Computed values

Task: estimate the DFT-PBEsol result for cubic NiAs₂ (Fm3̄m) (uniaxially strained by +1.5% along [110]).
Answer: DOS near E_F (about ±0.2 eV) 0.300 states/eV per atom, average v_F 5.496 10⁵ m/s, total energy per atom referenced to zero strain 0.940 meV atom⁻¹ and uniaxial normal stress (compression negative) 1.224 GPa